When ordered Ta<sub>0.5</sub>Nb<sub>0.5</sub>N in #44 is calculated with PBE, the average DOS within approximately ±0.4 eV of the Fermi level is 0.090 states/eV per atom.
We ran r2SCAN on the indium osmium oxide In<sub>2</sub>Os<sub>2</sub>O<sub>7</sub> in #227 (on the lattice of Bi2Os2O7) and found that its average DOS within approximately ±0.4 eV of the Fermi level is 0.287 states/eV per atom, its spin polarisation of the electronic states near the Fermi level is -93.36 % and its maximum local spin moment is 1.624 μB.
We ran PBEsol on the tantalum tungsten oxide TaWO<sub>4</sub> in #113 (+1.5% uniaxial strain along [100]) and found that its average DOS within approximately ±0.4 eV of the Fermi level is 0.376 states/eV per atom, its strain energy per atom is 1.330 meV atom⁻¹ and its uniaxial tensile stress (negative in compression) is 2.633 GPa.
When Nb<sub>8</sub>C<sub>3</sub>N<sub>5</sub> in #38 is calculated with PBEsol, the average DOS within approximately ±0.4 eV of the Fermi level is 0.417 states/eV per atom.
When the sodium lithium vanadium oxide NaLiVO<sub>2</sub> in #8 (+1.5% uniaxial strain along [010], other dimensions held) is calculated with PBE, the average DOS within approximately ±0.4 eV of the Fermi level is 0.470 states/eV per atom, the maximum local spin moment is 1.803 μB, the strain energy per atom is 1.356 meV atom⁻¹ and the uniaxial tensile stress (negative in compression) is 2.507 GPa.
When the rhenium molybdenum oxide Re<sub>3</sub>MoO<sub>12</sub> in #123 (on the lattice of W3MoO12) is calculated with PBEsol (remark: doubtful), the average DOS within approximately ±0.4 eV of the Fermi level is 0.211 states/eV per atom.
When ZrCo6Ge6 in P6/mmm (+1.6% biaxial strain in the (11-20) plane, other dimensions held) is calculated with WC, the average DOS within approximately ±0.4 eV of the Fermi level is 0.822 states/eV per atom, the strain energy per atom is 9.413 meV atom⁻¹ and the mean in-plane stress σ<sub>∥</sub> (positive = tensile) is 6.793 GPa.
When Nb2AlN3 in C2/m (on the lattice of Nb2VN3) is calculated with PBEsol, the average DOS within approximately ±0.4 eV of the Fermi level is 0.321 states/eV per atom.